DFT results

We ran PW91 on Li2Be2CTe (P4mm) and found that its N(E) within ~0.2 eV of EF is 0.174 states/eV per atom. We ran PBEsol on HfZr2N3 (I4/mmm) and found that its unit cell dimension a is 3.205 angstrom, its c is 13.61 angstrom, its density ρ is 9.573 g cm⁻³, its average nearest-neighbour interatomic distance is 2.244 angstrom, its shortest N nearest-neighbour distance is 2.221 angstrom and its longest N–neighbour distance in the first coordination sphere is 2.298 angstrom. When tellurium (Te) (Pm-3m) (at 1 GPa) is calculated with LDA, the N(E) within ~0.2 eV of EF is 0.534 states/eV per atom and the avg. Fermi velocity vF is 16.32 10⁵ m/s. When Nb4WSi (P4/mcc) (in the unit cell of Nb4FeSi) is calculated with LDA, the N(E) within ~0.4 eV of EF is 0.961 states/eV per atom. When HfSi5N8 (I-4) is calculated with PET-MAD-S 1.6 (machine-learned potential) (remark: doubtful: the cell is unstable against strain in DFT), the elastic constant C44 is 138.2 GPa, the ν_VRH is 0.329, the longitudinal wave speed cL in a polycrystal is 8.612 km/s, the transverse elastic wave velocity in the polycrystal is 4.348 km/s and the ΘD (elastic) is 663.9 K. We ran MACE-MPA-0 (machine-learned potential) on RhTa3O8 (P2/m) (remark: without LO-TO splitting) and found that its highest optical phonon frequency at Γ is 675 cm⁻¹. We ran PBE on PtCdAl2 (P-3m1) (remark: doubtful: it includes the strain energy of another functional's geometry) and found that its ΔHf is -0.42 eV atom⁻¹. We ran PBE on silver(III) oxide (Ag2O3) (Fdd2) and found that its longest Ag–neighbour distance in the first coordination sphere is 2.073 angstrom.